Task: estimate the PET-MAD-S 1.6 (machine-learned potential) result for ordered Zn0.25Cd0.25Hg0.5S in Pm (superlattice with a 2 + 2 repeat).
Answer: energy of formation -0.56 eV/atom

Q: What does MACE-MPA-0 (machine-learned potential) give for ordered Sr0.5Ba0.5ZrO3 in P4/mmm?
A: The energy of formation is -3.37 eV/atom.

Task: estimate the MS2 result for TaGeSi in Fdd2 (remark: doubtful: it includes the strain energy of another functional's geometry).
Answer: energy of formation -0.26 eV/atom

Task: estimate the DFT-LDA result for a 2D form of GaSe (gallium(II) selenide).
Answer: energy of formation -0.52 eV/atom

Q: What does PET-OMat-S (machine-learned potential) give for NiPdSe4 in P2/m?
A: The energy of formation is -0.28 eV/atom.

Q: What does MACE-MPA-0 (machine-learned potential) give for TiSiGe2 in P-4m2 (2 + 2 superlattice)?
A: The energy of formation is 0.30 eV/atom.

Task: estimate the GGA-PBE result for YNbO4 (yttrium orthoniobate) in P2/c (remark: doubtful: it includes the strain energy of another functional's geometry).
Answer: energy of formation -3.16 eV/atom

Task: estimate the PET-OMat-S (machine-learned potential) result for AlCo2Ta in P4/mmm.
Answer: energy of formation -0.39 eV/atom

Q: What does PET-MAD-S 1.6 (machine-learned potential) give for ordered Hf1.5Zr0.5CN in Pm?
A: The energy of formation is -1.60 eV/atom.

Task: estimate the SCAN result for BaAsP in P6/mmm (superlattice with a 1 + 1 repeat) (remark: doubtful: it includes the strain energy of another functional's geometry).
Answer: energy of formation -0.79 eV/atom

Q: What does r2SCAN meta-GGA give for ordered Hf0.5Zr0.5SSe in Pm (remark: doubtful: it includes the strain energy of another functional's geometry)?
A: The energy of formation is -1.68 eV/atom.

Q: What does PBE+D3 give for BaLi2Si in Pmmn (remark: doubtful: it includes the strain energy of another functional's geometry)?
A: The energy of formation is -0.32 eV/atom.

Task: estimate the MS2 result for Nb2PSbS2 in Cm (remark: doubtful: it includes the strain energy of another functional's geometry).
Answer: energy of formation -0.70 eV/atom

Q: What does GGA-PBEsol give for Ta2NbVC2 in P3m1 (1 + 1 superlattice) (remark: doubtful: it includes the strain energy of another functional's geometry)?
A: The energy of formation is -0.57 eV/atom.

Task: estimate the PET-MAD-S 1.6 (machine-learned potential) result for Ta4Si3Ge in Pmmm.
Answer: energy of formation -0.17 eV/atom

Q: What does SevenNet-0 (machine-learned potential) give for ordered Ga0.5Al0.5Sb in P-4m2?
A: The energy of formation is -0.17 eV/atom.